Computed values

With r2SCAN+rVV10//rev-vdW-DF2, we obtain for O adatom on Ru(10-15) precovered with 5.9 O atoms per nm² (A = 1.69 nm²) (remark: the same calculation in rev-vdW-DF2 missed its lab check on clean surfaces; the search may have missed a lower arrangement of the layer) a formation energy (against H2O(g) and H2(g)) of 0.04 eV.

With rev-vdW-DF2, we obtain for atomic H adsorbed on Mo(110) precovered with 14.3 Si per nm² (1.75 nm² cell) (remark: this method missed its lab check on clean surfaces; the surface itself rearranges) a formation energy (against H2(g)) of -0.44 eV.